Simulation summary

r²SCAN run on GaInMgS₄ in I4̄, no. 82 finished: hole effective mass m_h* in the (001) plane = 1.1 m_0, hole mass parallel to the c-axis = 1.5 m_0
r²SCAN run on NdRbF₄ in Pnma, no. 62 finished: hole effective mass along b = 11 m_0, effective mass of holes in the a direction = 14 m_0
r2SCAN+rVV10 run on C₁₄H₉CuN₆S in Ama2, no. 40 finished: hole effective mass along b = 1.3 m_0, hole mass parallel to the c-axis = 1.4 m_0
r²SCAN run on BaIr4Se8 in C2/m finished: effective mass of holes at 2° to the c-axis = 0.59 m_0, hole effective mass along b = 2.8 m_0, hole effective mass at 2° from the normal to the bc plane = 3.1 m_0